First-principles data

r²SCAN+rVV10 run on silicon (100)-(2×1) surface with one OH group and one hydrogen atom per dimer and the groups lined up on one side of the row, band of the bend of OH bonded to Si (one mode per cell) at the reacting site after the step O-H* + HfCl4 → O-HfCl3* + HCl, A_cell = 1.2 nm² (remark: not checked against measurements; this method's intensities are noisy on Si and Ge, and weak ones by twofold or more; the product may have lower forms) finished: infrared band strength per cell for out-of-plane polarisation = 17 km/mol
DFT (PBEsol) run on planar layered-hexagonal GaN, constrained flat, -1% biaxial strain relative to the wurtzite phase's (0001) plane (remark: not checked against measurements) finished: unit-cell dimension a = 3.151 Å, c-axis length = 5.178 Å
hybrid DFT (HSE06) run on sinoite (Si2N2O), V_O center, charge +1, spin 1/2, about Cs symmetry, nucleus: Si with 3 N at 1.69 to 1.70 Å, with the most spin, mean of 2 alike (remark: this charge is never the stable one) finished: spin density integrated over the atom's Voronoi cell = 0.308 electrons, s-projected spin magnetization within the atom's PAW sphere = 0.019 electrons, p-orbital spin population in the atom's PAW sphere = 0.057 electrons, d-orbital spin population in the atom's PAW sphere = 0.017 electrons
a collision-limit estimate on ωB97M(2)//PBE0-D3(BJ) run on gas-phase reaction In(Me-amd)3 → In(Me-amd)2 + Me-amd, Me-amd: N,N'-dimethylacetamidinato (remark: not checked against measurements) finished: log10 of the upper limit to the high-pressure-limit rate constant (s⁻¹) at 200 °C = -16.4, log10 of the upper limit to the high-pressure-limit rate constant (s⁻¹) at 300 °C = -9.9, log10 of the upper limit to the high-pressure-limit rate constant (s⁻¹) at 400 °C = -5.4
r²SCAN+rVV10 run on amorphous SiO2 with 4.1 OH/nm², reaction O-H* + Si2H6 → O-SiH3* + SiH4 (first ligand exchange), lateral cell area of 1.45 nm² (remark: this method missed its lab check on barriers; one patch of a glass that a learned potential made) finished: E_a (relative to the adsorbed state) = 1.84 eV, transition state energy with respect to the isolated reactants = 1.33 eV, ΔE‡_rev (adsorbed products) = 2.71 eV, energetic span of the reaction path, desorption included (largest rise from any state to a later one) = 1.84 eV
RPBE//PBE0-D3(BJ) run on gas-phase reaction Zn(C2H5)(acac) → Zn(C2H5) + acac, acac: acetylacetonate (remark: not checked against measurements) finished: ΔH_r(T = 298 K) = 331.6 kJ mol⁻¹
HSE06 (relaxed in HSE06) run on interstitial molecular O2 in low-density amorphous InGaZnO4 (ρ = 5.53 g/cm³), site: beside a void, form at q = 0: triplet O2, metal bonds: none on either O, E_C − E_F = 0 eV, reference: O2(g) (remark: a learned potential made the glass; not checked against measurements, and a related check on crystals missed; without dispersion; one site in one model; includes a lasting rearrangement of the glass) finished: defect formation energy, q = 0 = 0.49 eV, defect formation energy, q = -2 = -1.02 eV
r²SCAN+rVV10 on rescaled rev-vdW-DF2 geometries run on Mg in place of one Nb atom 0.7 Å below the Si-terminated NbSi2(10-12) surface (remark: the same calculation in rev-vdW-DF2 missed its lab check on pure metals) finished: substitutional formation energy E_form (Mg supplied by solid magnesium, Nb removed to solid niobium) = 1.00 eV, E_segr from a like site at 4.1 Å depth to this site (negative if exothermic) = -2.11 eV
hybrid DFT (HSE06) run on beta-Si3N4, Sb_Si center, overall spin moment 1 μB when the defect charge is 0, 0 μB when it is -1, metastable arrangement when it is -1 (remark: one charge is never the lowest (negative U); such values missed their lab check) finished: photoluminescence linewidth at 0 K for recombination of a conduction-band electron with the defect in charge state 0 = 0.53 eV, PL band width W(0 K) for hole capture by the -1 state = 0.56 eV
rev-vdW-DF2 run on adsorbed CH2C(CH2)O on Ru(10-15) finished: nearest surface Ru distance from adsorbate C = 2.14 Å, nearest surface Ru distance from adsorbate O = 1.99 Å, d_max(C-H) within the adsorbate = 1.10 Å, C–C bond length in the adsorbate = 1.45 Å, carbon–oxygen bond length in the adsorbate = 1.33 Å
r²SCAN+rVV10 run on cation-codoped polar orthorhombic HfO2 containing Y (6.25% of cation sites) and Nb (6.25% of cation sites), ε_biax = -2%, (001) film, one Hf28Y2Nb2O64 SQS, monodomain, axes: 1 long, 3 along P (P = 0 in fluorite) (remark: not checked against measurements) finished: C44 = 98 GPa, C55 = 107 GPa, C66 = 155 GPa
r²SCAN with semicore states run on In-Ga-Zn oxide (amorphous, 4:2:3 metal atomic ratio), O atom (bonded to 2 In and 1 Zn at 1.95 to 2.06 Å), quenched, defect-free, sample ID 3 (remark: such values missed their lab check; a learned potential made the glass) finished: nuclear quadrupole coupling constant C_Q of ¹⁷O = 5.23 MHz
DFT (PBEsol) run on polar o-Hf0.5Zr0.5O2 with 3.12% of the cations replaced by Mg and 1.56% of the O sites left vacant as compensation, epitaxially strained to the (001) plane of the polar phase at 0% biaxial strain, in its own lowest-energy orientation, single Zr16Hf15MgO63 SQS (remark: not checked against measurements) finished: shortest edge length of the pseudo-cubic unit cell = 5.033 Å, middle pseudocubic lattice parameter = 5.068 Å, largest of the three pseudocubic cell lengths = 5.234 Å
r²SCAN on r²SCAN+rVV10 geometries run on t-Hf0.5Zr0.5O2 (110) slab in vacuum (P42/nmc, 6 cation layers), indices in the a, b, c = 3.6, 3.6, 5.2 Å setting, Hf/Zr alternating plane by plane, after adsorption of 2 NH3 per side per 26 Å² cell (remark: not checked against measurements; it may have no barrier to the lower form; sensitive to the arrangement of H; only metastable) finished: size of the vacuum-level shift from one face to the other = 0.00 eV
r²SCAN-D4//ωB97X-D3(BJ) run on the gas-phase dissociation ZnH(OtBu) → ZnH + OtBu (remark: not checked against measurements) finished: bond cleavage energy at 0 K = 3.65 eV
r²SCAN+rVV10 run on m-HfO2(001), clean surface, etch step COF2(g) → COF (on 1 Hf and 1 O) + F (on 2 Hf) (COF2 breaking its C-F bond), A = 1.06 nm² per surface cell (remark: not checked against measurements; the surface is metastable, as it has a lower form) finished: reactant adsorption energy before reaction (negative means binding) = -0.93 eV, reaction energy ΔE_r from the isolated reactants to the product = -3.68 eV
transition-state theory on ωB97M(2)//PBE0-D3(BJ) run on gas-phase reaction SiH2Br2 + NH3 → SiH2Br(NH2) + HBr (remark: not checked against measurements; the barrier from the reactants' complex may be much higher) finished: log10 of the pseudo-first-order rate constant in s⁻¹ at 100 Pa of co-reactant and 200 °C = -0.7, log10 of the pseudo-first-order rate constant in s⁻¹ at 100 Pa of co-reactant and 300 °C = -0.2, log10 of the pseudo-first-order rate constant in s⁻¹ at 100 Pa of co-reactant and 400 °C = 0.2
RPBE run on NO/O-terminated TiN(111), O filling the next N layer, one in three O bearing H, undissociated, 1.08 molecules/nm² (remark: an idealized termination; a bond of the surface opens) finished: minimum O-Ti distance between adsorbate O and surface Ti = 1.88 Å
a collision-limit estimate on CCSD(T)//PBE0-D3(BJ) run on gas-phase reaction SbMe3 → SbMe2 + Me (remark: not checked against measurements) finished: log10 of the upper limit to the high-pressure-limit rate constant (s⁻¹) at 200 °C = -9.0, log10 of the upper limit to the high-pressure-limit rate constant (s⁻¹) at 300 °C = -4.2, log10 of the upper limit to the high-pressure-limit rate constant (s⁻¹) at 400 °C = -0.9
PBEsol with a finer k-mesh on r²SCAN+rVV10 geometries run on short-circuited Mo(110)/ZrO2(001)/Mo(110) capacitor with a polar Pca2_1 film, monodomain film of 8 cation layers, body-centered cubic molybdenum strained to match it, abrupt interfaces, cubic fluorite as the nonpolar reference (remark: the same calculation in r2SCAN+rVV10 missed its lab check; includes any change in the interface's bonding) finished: electron barrier with polarization pointing away from the electrode minus that with it pointing toward the electrode = 0.17 eV
harmonic transition-state theory on r²SCAN+rVV10//rev-vdW-DF2 run on the reaction Al(CH3CH(CH2)CH3)2Br* → Al(CH3CH(CH2)CH3)2* + Br* on Al/Sc-terminated Al3Sc(111) (remark: the same calculation in rev-vdW-DF2 missed its lab check on barriers; no saddle, as the path falls straight to the products) finished: log10(k_1/s⁻¹), forward step, T = 200 °C = 12.3, log10(k_1/s⁻¹), forward step, T = 300 °C = 12.4, log10(k_1/s⁻¹), forward step, T = 400 °C = 12.5, log10 of the reverse reaction rate per site in s⁻¹ at unit coverages and 300 °C = 10.4, log10 of the probability of reaction per surface impingement from the gas at 300 °C = 0.0
hybrid DFT (HSE06) run on c-BAs, Ru_B center (remark: less sure for a partly filled d or f shell) finished: (+1/0) defect level above the top of the valence band = 0.92 eV, donor ionization energy (+1/0) = 0.91 eV, acceptor ionization energy (0/-1) = 1.47 eV, (0/-1) defect level below the bottom of the conduction band = 0.36 eV
PBEsol on rescaled r²SCAN geometries run on Ir [Fm-3m], interstitial nitrogen paired with off-centre substitutional oxygen on the iridium site, supercell of 108 sites, d(N–O) = 5.10 Å, no host neighbors in common, CN(N–Ir) = 4, CN(O–Ir) = 3 (remark: not checked against measurements; may include binding to the vacancy beside O; the interaction reaches far, so further shells and periodic images may matter) finished: pair binding energy (positive when binding is favorable) = 0.256 eV
HSE06 + Boltzmann transport with a constant mean free path run on CsCl-type TiOs, cell and coordinates from the r²SCAN meta-GGA (remark: the same calculation in r2SCAN missed its lab check) finished: Hall carrier concentration n_H at 295 K (from the magnitude of the mean R_H) = 0.945 ×10²² cm⁻³, Hall mobility per nm of mean free path at 295 K = 1.94 cm²/Vs
hybrid DFT (HSE06) run on monoclinic (P21/c) HfO2 with Ti on 12.5% of the cation sites, stress-free, one quasi-random Hf28Ti4O64 cell (remark: not checked against measurements) finished: calculated band gap (counting any defect levels) = 4.65 eV
LC-ωPBE-D3(BJ)/SMD//B3LYP-D4 run on Al–O bond cleavage in Al(OH)F(H2O)-OAl(OH)2(H2O) (a cluster model of Al2O3) by HF in aqueous solution, 3 additional explicit water molecules, 1 M etchant, pathway in which the metal first binds the incoming group (remark: this method missed its lab check; includes the metal's uptake of water; the metal may hold too few waters; forms with a further bridge, which can be much lower, were left out) finished: relative Gibbs energy of the pre-reactive complex (25 °C, separated reactants as zero) = -37.3 kJ mol⁻¹, Gibbs energy of activation for TS1 measured from the separated reactants (Al-F formation and H transfer, 25 °C) = 21.6 kJ mol⁻¹, Gibbs free energy of the intermediate (bond intact, new non-water ligand on the metal) relative to the separated reactants at 25 °C = -67.5 kJ mol⁻¹, Gibbs energy of the Al–O cleavage transition state (TS2) at 25 °C measured from the reactants at infinite separation = -16.3 kJ mol⁻¹, ΔG of the product complex vs. separated reactants (25 °C) = -52.9 kJ mol⁻¹
scalar-relativistic r²SCAN run on isolated system of one neutral indium atom and one neutral hafnium atom, different orbitals for different spins, lowest state found finished: expectation value of the S² operator with the atoms 2.6 Å apart = 4.02
PBEsol (partly with r²SCAN force constants) + T-matrix and Boltzmann transport run on GaP, vacancy on the Ga sublattice, -3 charge state, 1 × 10²⁰ defects per cm³, excluding phonon scattering by free carriers (remark: the same calculation in r2SCAN missed its lab check on dopants that give free carriers; the defect's scattering is probably a little low; the change in the bonds probably reaches beyond the atoms calculated; from a small supercell, whose images affect the defect strongly; a lower structure may have been missed; this charge state may not be the stable one) finished: lattice thermal conductivity κ_L at 200 K = 37.5 W/(m·K), lattice thermal conductivity κ_L at 400 K = 22.4 W/(m·K), lattice thermal conductivity κ_L at 600 K = 16.7 W/(m·K)
RPBE//rev-vdW-DF2 run on reaction Si2H6* → 2 SiH3* on Sc/Si-terminated ScSi(010) (axes c < a < b) (remark: the barrier may be too low, as DFT didn't follow the whole path; an earlier saddle may be higher; the saddle is mainly another motion than the bond's breaking) finished: activation energy (E_a) relative to the adsorbed reactant state = 0.45 eV, E_a,app (from the gas-phase reactant) = -0.51 eV
r²SCAN+rVV10 run on SnI4/hydroxylated α-Al2O3(0001), bridging OH density 15.3 nm⁻², undissociated, 0.73 molecules/nm² finished: surface deformation energy = 0.01 eV, distortion energy of the adsorbate, E_dist,ads = 0.01 eV, interaction energy of the strained adsorbate and surface in the distortion/interaction analysis = -0.70 eV, E_c^nl contribution to E_ads = -0.45 eV, zero-point vibrational energy difference upon adsorption = 0.01 eV, largest harmonic wavenumber of the adsorbed species = 217 1/cm
binary-encounter-Bethe (BEB) theory on Hartree-Fock orbitals with an ωB97M-V threshold run on gaseous SnF(NH2), name: amidofluorotin (remark: not checked against measurements) finished: total electron ionization cross section at 70 eV = 7.09 Å², total electron ionization cross section at 100 eV = 6.96 Å², total electron ionization cross section at 200 eV = 5.63 Å², total electron ionization cross section at 500 eV = 3.37 Å², total electron ionization cross section at 1000 eV = 2.06 Å²
r²SCAN molecular dynamics run on clean Pt(111), one impact of a neutral 4 eV Xe atom, approach at 45° from perpendicular, extrapolated incoming path passing two first-layer Pt atoms at 1.08 and 1.87 Å, target temperature 0 K, depth increasing inward from the highest host atom (remark: one trajectory, not a mean) finished: kinetic energy (KE) of the substrate atoms at a simulation time of 161.1 fs = 0.49 eV, kinetic energy (KE) of the substrate atoms at a simulation time of 173.1 fs = 0.63 eV, kinetic energy (KE) of the substrate atoms at a simulation time of 245.1 fs = 0.48 eV, kinetic energy (KE) of the substrate atoms at a simulation time of 281.1 fs = 0.39 eV, kinetic energy (KE) of the substrate atoms at a simulation time of 317.1 fs = 0.56 eV, kinetic energy (KE) of the substrate atoms at a simulation time of 389.1 fs = 0.85 eV